Crystal, Symmetry, Functional, Plasma frequency along the a axis [eV], Drude plasma frequency along b [eV], Drude plasma energy ħω_p in the c direction [eV]
Y2ScRuGa3Ge2, Amm2, r2SCAN, 2.4, 1.6, 1.8